First-principles data

* monoclinic BiSiAsO5 (Cc, No. 9): r2SCAN meta-GGA density ρ 5.83 g/cm^3, energy relative to competing phases 66 meV per atom, energy of cohesion 4.91 eV atom⁻¹
* monoclinic CaLa2NiO6 (P2_1/c, No. 14): r2SCAN meta-GGA density ρ 6.16 g/cm^3, energy relative to competing phases 18 meV per atom, energy of cohesion 5.96 eV atom⁻¹
* orthorhombic IrCuGe2 (Pmc2_1, No. 26): r2SCAN meta-GGA net spin moment 0.00 Bohr magnetons per atom
* orthorhombic CsNb3O8 (Cmcm, No. 63), (010) surface: the study of adsorption in HSE06 (starting from r2SCAN's structures) HSE06 adsorption energy of OH 2.50 eV
* tetragonal Al3SbP2 (P-4m2, No. 115), pair: P Sb: PET-MAD, in a cluster expansion on structures that the potential relaxed and DFT didn't proportion of antisites at 1000 K predicted by a cluster expansion of machine learning interatomic potential energies 66.7 %, ordering energy ΔE_ord (CE trained on ML potential energies) -5 meV per atom
* Cs2TeF6 (Fm-3m): r2SCAN+rVV10 E_form -2.63 eV atom⁻¹
* Si35C37 (Pm): HSE06 hybrid DFT calculated band gap E_g 1.48 eV
* TlSc2S3 (P-3m1): r2SCAN+rVV10 mean atomic volume 21.6 Å^3/atom